Calculated properties

[r2SCAN] Ag2CdZrSe2Te2 (Fmm2, #42): hole mass (harmonic mean over directions) = 0.674 m_e